Computed values

Within r²SCAN, Ge substituting for Ti (Ge_Ti) in trigonal TiSi2 (titanium disilicide) (space group P3_212, #153) (1 out of 9) is found to have a substitution energy of 4.38 eV.

Sn substituting for Si (Sn_Si) in tetragonal iron iridium cobalt silicide (Fe4IrCoSi2) (space group P-4m2, #115) (1 out of 8) was studied in r²SCAN (remark: doubtful: it includes the strain energy of another functional's geometry), where its substitution energy equals 1.91 eV.

Within LDA, In substituting for Si (In_Si) in trigonal iron aluminum silicide (Fe3Al2Si) (space group P-3m1, #164) (1 out of 9) (remark: doubtful: it includes the strain energy of another functional's geometry) is found to have a substitution energy of 4.54 eV.

Within SevenNet-0 (machine-learned potential), Ti substituting for W in NbWIr6 (space group P-6m2) (1 in 6) is found to have a substitution energy of -2.21 eV.

Within r2SCAN+rVV10, V substituting for Cr (12-fold site) in Cr23C6 (space group Fm-3m) (1 in 23) is found to have a substitution energy of -0.57 eV.

Sb substituting for P (Sb_P) (3-fold site) in trigonal calcium copper zinc phosphide (Ca3Cu2Zn2P4) (space group P-3m1, #164) (1 out of 12) was studied in TM (remark: doubtful: it includes the strain energy of another functional's geometry), where its substitution energy equals 0.97 eV.

Tl substituting for Hg in Cd3HgSe4 (space group Pmn21) (1 in 4) was studied in LDA (remark: doubtful: it includes the strain energy of another functional's geometry), where its substitution energy equals 0.51 eV.

Co substituting for Al (Co_Al) in cubic MnAl (manganese aluminum) (space group Pm-3m, #221) (1 out of 16) was studied in PET-OMat-S (machine-learned potential), where its substitution energy equals 0.59 eV.

Br substituting for Te (Br_Te) in triclinic Pb3S2Te (space group P-1, #2) (1 out of 4) was studied in r2SCAN+rVV10 (remark: doubtful: it includes the strain energy of another functional's geometry), where its substitution energy equals -0.45 eV.

Within GGA-PBEsol, Zn substituting for Cu (Zn_Cu) in orthorhombic magnesium palladium copper oxide (MgPdCuO4) (space group Imma, #74) (1 out of 4) is found to have a substitution energy of -1.79 eV.

Within HSE06, Sn substituting for Ga in Ca2Mg3Ga (space group R-3m) (1 in 4) is found to have a substitution energy of -0.51 eV.

Within MACE-MPA-0+D3(BJ) (machine-learned potential), As substituting for Se in CdHg3Se4 (space group I-42m) (1 in 16) is found to have a substitution energy of 1.01 eV.

Within r2SCAN+rVV10, Nb substituting for W (next to 6 Mo and 2 W) in W5Mo7 (space group C2/m) (1 in 15) is found to have a substitution energy of -0.41 eV.

Within GGA-PBEsol, Rh substituting for Ca in scheelite-type CaMoO4 (space group I41/a) (1 in 8) is found to have a substitution energy of 8.93 eV.

Within PET-OMat-S (machine-learned potential), V substituting for Ta in TaNi3 (space group P63/mmc) (1 in 6) is found to have a substitution energy of 0.57 eV.

S substituting for Bi (S_Bi) in monoclinic Ba2ZnBi2 intermetallic (space group C2/c, #15) (1 out of 12) was studied in r²SCAN, where its substitution energy equals -0.95 eV.

Pb substituting for Bi in Ti6ZnBi (space group P-6m2) (1 in 6) was studied in r2SCAN+SOC (remark: doubtful: it includes the strain energy of another functional's geometry), where its substitution energy equals -0.08 eV.

C substituting for B (C_B) in tetragonal tungsten iron boride (W2FeB2) (space group P4/mbm, #127) (1 out of 12) was studied in HSE06 (remark: doubtful: it includes the strain energy of another functional's geometry), where its substitution energy equals 2.30 eV.

Within HSE06, Ga substituting for Zn (Ga_Zn) (4-fold site) in triclinic CrZnSF5 (space group P1, #1) (1 out of 4) is found to have a substitution energy of -0.81 eV.

Within HSE06, In substituting for Zn (In_Zn) (next to 3 Se and 1 Te) in orthorhombic Zn3Se2Te (space group C222, #21) (1 out of 12) is found to have a substitution energy of 1.62 eV.

Ti substituting for Zr (Ti_Zr) (site 1 of 2) in tetragonal Zr2InAl intermetallic (space group I-4m2, #119) (1 out of 18) was studied in PET-OMat-S (machine-learned potential), where its substitution energy equals 0.27 eV.

Pb substituting for Ni (Pb_Ni) in Cr3Si-type V3Ni (1 out of 8) was studied in HSE06, where its substitution energy equals 2.32 eV.

Within LDA, Cu substituting for Al (Cu_Al) (next to 6 Al and 8 Ru) in tetragonal Ru2Al3 intermetallic (space group I4/mmm, #139) (1 out of 15) (remark: doubtful: it includes the strain energy of another functional's geometry) is found to have a substitution energy of 2.15 eV.

Si substituting for C (Si_C) (next to 3 Ni and 6 Ti) in hexagonal titanium nickel carbide (TiNiC) (space group P-62m, #189) (1 out of 9) was studied in GGA-PBEsol, where its substitution energy equals 0.35 eV.

Within HSE06, Ga substituting for Sn (Ga_Sn) in cubic LiScPdSn intermetallic (space group F-43m, #216) (1 out of 8) (remark: doubtful: it includes the strain energy of another functional's geometry) is found to have a substitution energy of 0.59 eV.

Within HSE06, Ni substituting for Pd (Ni_Pd) (site 2 of 3) in orthorhombic barium palladium tin antimonide (Ba2Pd4SnSb3) (space group C222, #21) (1 out of 12) is found to have a substitution energy of 0.91 eV.

In substituting for Mo in MoN (space group P3m1) (1 in 18) was studied in r2SCAN-L (remark: doubtful: it includes the strain energy of another functional's geometry), where its substitution energy equals 2.28 eV.

Within WC, Cu substituting for Bi (Cu_Bi) in trigonal strontium bismuth oxide (SrBi2O6) (space group P-31m, #162) (1 out of 6) (remark: doubtful: it includes the strain energy of another functional's geometry) is found to have a substitution energy of 3.62 eV.

Cu substituting for Ni (6-fold site) in BaCaNi4Ge2 (space group P-6m2) (1 in 16) was studied in GGA-PBEsol, where its substitution energy equals 0.24 eV.

C substituting for N (C_N) in tetragonal yttrium zirconium nitride (YZr4N4) (space group I4/m, #87) (1 out of 16) was studied in HSE06, where its substitution energy equals 1.45 eV.

Within r2SCAN+rVV10, S substituting for O (next to 1 Mn and 2 Ti) in TiMnO4 (space group P21/c) (1 in 24) is found to have a substitution energy of 4.71 eV.

Within HSE06, Ga substituting for Ge in Y2CdGe2 (space group P4/mbm) (1 in 12) is found to have a substitution energy of 0.33 eV.